First-principles data

According to PET-OMAD-S (machine-learned potential), CaF2 (calcium fluoride) (Fm-3m, #225) (-2.25% axial strain along [111] at fixed cross-section) has an energy relative to the unstrained cell of 2.815 meV/atom and a uniaxial stress, positive in tension of -3.159 GPa.
At the HSE06 level, Ti2BN (Cmcm, #63) (applied [100]–[010] shear of +1.5%) shows a density of states within about 0.2 eV of the Fermi level of 0.220 states/eV per atom, an energy relative to the unstrained cell of 1.082 meV/atom and a shear stress of 2.251 GPa.
According to optPBE-vdW, Ni2PdZn3 (P4/mmm, #123) has a density of states within about 0.2 eV of the Fermi level of 0.449 states/eV per atom.
According to r2SCAN, HfV3P2 (I4mm, #107) (biaxial ε_∥ = -1.5%, (110) plane) has a lattice constant a of 3.538 Å, a lattice constant c of 13.07 Å, a density of 7.983 g/cm³, a mean distance to the nearest neighbour of 2.476 Å, a shortest distance from Hf to its first shell of neighbours of 2.482 Å and a longest distance from Hf to its first shell of neighbours of 2.599 Å.
According to HSE06, CoPt (Pmma, #51) (remark: not the ground state) has a magnetic moment of 0.00 μB per atom. In the lab, CoPt (tetragonal, P4/mmm) shows a saturation moment per atom of 1.18 μB.
At the mBEEF level, ordered SrMgSi0.5Ge0.5 (P4mm, #99) (remark: doubtful: so small a gap may close between the k-points) shows a calculated band gap of 0.06 eV.
According to HSE06+D3(BJ), ordered Cd0.25Hg0.75O (Pm, #6) (+2% (010) biaxial strain, out-of-plane dimension fixed) has a lowest optical phonon at the zone centre (negative if imaginary) of -39.24 cm⁻¹.
According to r2SCAN+rVV10, Sn2PtTe6 (P-3m1) has a formation energy of -0.25 eV per atom.